Calculated properties

With r²SCAN+rVV10, we obtain for the reaction C3H8(g) → CH(CH3)2* + H* (dissociative adsorption) at the two atoms of one dimer (bare Si and bare Si) on otherwise H-covered 3C-SiC(001)-2×1 (1.52 nm² cell) a product-state bond length of the newly formed C–Si bond of 1.92 Å and a product-state bond length of the newly formed H–Si bond of 1.49 Å.